First-principles data

r2SCAN+rVV10 run on Fm-3m Al(111) on R3m InGaZnO4(11-20) finished: shortest nearest-neighbor distance across the interface = 1.80 Å, dipole potential step across the interface = 0.182 eV
r2SCAN+rVV10 run on CoSi(110)/BP(110) finished: shortest nearest-neighbor distance across the interface = 1.93 Å, dipole potential step across the interface = -0.306 eV
r2SCAN+rVV10 run on Pt2Si3(0001)/MgF2(110) finished: shortest nearest-neighbor distance across the interface = 1.87 Å, dipole potential step across the interface = 0.0949 eV
r2SCAN+rVV10 run on Pm-3m CuAu3(111) on Pcca BiGaO3(010) finished: shortest nearest-neighbor distance across the interface = 3.21 Å, dipole potential step across the interface = 1.10 eV
r2SCAN+rVV10 run on Im-3m Nb(110) on C2/c Y2GeO5(20-1) finished: shortest nearest-neighbor distance across the interface = 2.00 Å, dipole potential step across the interface = 1.40 eV
r2SCAN+rVV10 run on Fm-3m Cu(100) on Fm-3m BaSe(100) finished: shortest nearest-neighbor distance across the interface = 2.51 Å, dipole potential step across the interface = 2.02 eV
r2SCAN+rVV10 run on AlB2-type YSi2(10-10)/BeSe(110) finished: shortest nearest-neighbor distance across the interface = 2.21 Å, dipole potential step across the interface = -0.282 eV
r2SCAN+rVV10 run on Pb(110)/Ca2SiO4(100) finished: shortest nearest-neighbor distance across the interface = 2.52 Å, dipole potential step across the interface = 1.90 eV
r2SCAN+rVV10 run on RuSi(110)/BaAu2O4(112) finished: shortest nearest-neighbor distance across the interface = 1.67 Å
r2SCAN+rVV10 run on Nb(111)/RbO(011) finished: shortest nearest-neighbor distance across the interface = 1.80 Å, dipole potential step across the interface = 2.12 eV
r2SCAN+rVV10 run on SrAg5(10-10)/InP(100) finished: shortest nearest-neighbor distance across the interface = 2.53 Å, dipole potential step across the interface = -0.829 eV
r2SCAN+rVV10 run on Pa-3 PdAs2(110) on Cmcm KCuO2(110) finished: shortest nearest-neighbor distance across the interface = 2.24 Å, dipole potential step across the interface = 2.11 eV
r2SCAN+rVV10 run on Pt(110)/Sc2O3(110) finished: shortest nearest-neighbor distance across the interface = 2.10 Å, dipole potential step across the interface = 2.01 eV
r2SCAN+rVV10 run on AuZn(110)/RbCl(100) finished: shortest nearest-neighbor distance across the interface = 2.53 Å, dipole potential step across the interface = 1.84 eV
r2SCAN+rVV10 run on Rh(100)/Ho2O2Se(01-11) finished: shortest nearest-neighbor distance across the interface = 2.18 Å, dipole potential step across the interface = 1.42 eV
r2SCAN+rVV10 run on I4/mmm In(101) on F-43m CdS(110) finished: shortest nearest-neighbor distance across the interface = 2.62 Å, dipole potential step across the interface = -0.956 eV
r2SCAN+rVV10 run on Cr3C(010)/CaF2(111) finished: shortest nearest-neighbor distance across the interface = 1.97 Å, dipole potential step across the interface = 2.10 eV
r2SCAN+rVV10 run on TiRu(100)/RuSe2(100) finished: shortest nearest-neighbor distance across the interface = 2.47 Å, dipole potential step across the interface = -0.337 eV
r2SCAN+rVV10 run on CuTe(001)/rhombohedral Al2O3(0001) finished: shortest nearest-neighbor distance across the interface = 2.92 Å, dipole potential step across the interface = -0.910 eV
r2SCAN+rVV10 run on Ir3Si(101)/Y2Si2O7(110) finished: shortest nearest-neighbor distance across the interface = 1.79 Å, dipole potential step across the interface = 0.917 eV
r2SCAN+rVV10 run on P212121 BeO2H2(001) on F-43m BP(100) finished: shortest nearest-neighbor distance across the interface = 1.34 Å, dipole potential step across the interface = -0.494 eV
r2SCAN+rVV10 run on Fm-3m Ag(111) on P21/c Sr2B2O5(001) finished: shortest nearest-neighbor distance across the interface = 2.42 Å, dipole potential step across the interface = 1.69 eV
r2SCAN+rVV10 run on I41/amd WB(112) on I-4 Cu2ZnGeTe4(001) finished: shortest nearest-neighbor distance across the interface = 2.06 Å, dipole potential step across the interface = -0.328 eV
r2SCAN+rVV10 run on Ni3Se2(10-11)/CrSi2(10-10) finished: shortest nearest-neighbor distance across the interface = 2.25 Å